Nb4W2Mo3 (P-3m1), +1% biaxial strain in the (0001) plane, other dimensions held
functional: PBEsol
remark: doubtful
density of states within about 0.2 eV of the Fermi energy: 0.571 states/eV per atom